DFT results

Calculations on Rb2AgRuF6 [Fm-3m] with r2SCAN meta-GGA yield an electronic density of states near the Fermi level (within about 0.2 eV) of 0.833 states/eV per atom, a spin polarization ratio near the Fermi energy of -100 % and a maximum spin magnetic moment on a single atom of 0.833 μB. Calculations on Y2Zn2In [P4/mbm] with PET-OMat-S (machine-learned potential) yield a lowest Γ-point phonon frequency excluding acoustic modes (imaginary reported as negative) of 58.92 cm-1.